1. indium phosphide, gallium–vacancy pair moving on the indium sublattice, path: the lowest for long-range travel, charge -3: r²SCAN (remark: this method missed its lab check) lowest principal value of the migration dipole tensor, P_saddle − ⟨P_ground⟩ with the ground state averaged over its orientations (positive when it dilates the lattice) -3.4 eV, intermediate principal component of the activation elastic dipole, saddle point minus orientation-averaged ground state (positive if it expands the crystal) -1.6 eV, ΔP_max, largest principal elastic dipole of the transition state after subtracting the orientation-averaged ground-state dipole (positive for dilatation of the crystal) 4.6 eV
2. HfSiO4 [I41/amd], Mg migration by the interstitial mechanism, path: the lowest for long-range travel along one line, charge +2: r²SCAN (remark: not checked against measurements) lowest principal value of the migration dipole tensor, P_saddle − ⟨P_ground⟩ with the ground state averaged over its orientations (positive when it dilates the lattice) -0.9 eV, intermediate principal component of the activation elastic dipole, saddle point minus orientation-averaged ground state (positive if it expands the crystal) 2.5 eV, ΔP_max, largest principal elastic dipole of the transition state after subtracting the orientation-averaged ground-state dipole (positive for dilatation of the crystal) 3.5 eV